## CrIr₃ (P6₃/mmc), (0001) surface, t_film = 8.5 Å
r2SCAN results
remark: doubtful
mean density of states in a window of roughly ±0.2 eV centred on E_F: 0.949 states/eV per atom